Ca2CdBi2 (Cmc21) by PBE0-1/3 → computed largest gap near EF 1.418 eV, computed HOMO-LUMO gap 1.418 eV
Hf2Co3Ge, (10-10) film, about 9 Å thick (on the ordered crystal's own axes) by r²SCAN → workfunction 4.08 eV
NbIr5Ga4 (110) (P4/mmm), 6.2 Å film by HSE (remark: doubtful) → density of states N(E) averaged over approximately EF ± 0.2 eV 0.549 states/eV per atom
Ti6C3N2 (110) (C2/m), 4.3 Å film by HSE → density of states N(E) averaged over approximately EF ± 0.2 eV 0.371 states/eV per atom